Calculated properties

At the r2SCAN molecular dynamics level, the recoil ejection of Mo from the surface of (110) surface of molybdenum, initially bare, with 4.8 sulfur atoms added per square nanometer (kick along the outward normal to the Mo atom, which has 10 Mo-Mo and 1 Mo-S bonds to the surface and lies 1.83 Å below the highest atom, 0.84 nm² cell at 0 K, one trajectory after a recoil of 7.765 eV) shows a kinetic energy of Mo along the surface normal at t = 129.74 fs of 1.42 eV, a kinetic energy of Mo along the surface normal at t = 163.71 fs of 0.89 eV, a kinetic energy of Mo along the surface normal at t = 206.18 fs of 0.53 eV, a kinetic energy of Mo along the surface normal at t = 261.39 fs of 0.32 eV and a kinetic energy of Mo along the surface normal at t = 329.33 fs of 0.22 eV.